First-principles data

Calculations on one CH4 molecule in hydrogenated a-SiCN containing 21 atom % H (Si46N32C26H28 supercell) (at one cell's bottleneck, in a ring of 11 Si, 5 C and 6 N atoms, centred 1.82 Å from the nearest atom of the undisturbed glass, closest contact H to H 1.73 Å) with r²SCAN+rVV10 (remark: the glass is a bond-switching model; for the intact gas, which may also react with the glass) yield a length of the diffusive jump over the energy barrier of 5.7 Å, a largest net host-atom displacement for the hop across the barrier of 0.2 Å, an Em of that single hop from its higher-energy site (coarser settings) of 0.93 eV and a saddle-point energy of that single hop relative to its lower-energy endpoint (lower-precision settings) of 1.01 eV.

With r²SCAN with semicore states, we obtain for an O atom (bonded to 1 In and 1 Ga at 1.77 to 1.98 Å) in a-InGaZnO4 at a low density of 4.75 g/cm³ (defect-free, quenched sample 4) (remark: such values missed their lab check; a learned potential made the glass) a ¹⁷O C_Q of -6.14 MHz.